The reaction Hf(NMe2)4 → HfC8H24N4(H)* (in which the surface's O-H bond parts, with what it took from the surface in brackets; Hf(NMe2)4 = tetrakis(dimethylamido)hafnium) at a full inhibitor layer of (diethylamino)trimethylsilane (bound by SiMe3(NEt2) + H* → SiC3H9* + C4H11N; 2.5 per nm²), less one molecule per cell, on amorphous HfO2 with 6.7 OH per nm² (1.19 nm² cell) was studied in ωB97M-V//r2SCAN+rVV10 (remark: not checked against measurements; a product has no bond to the surface, and might desorb; one patch of a glass that a learned potential made), where its E(adsorbed products) − E(separated reactants) equals -0.94 eV.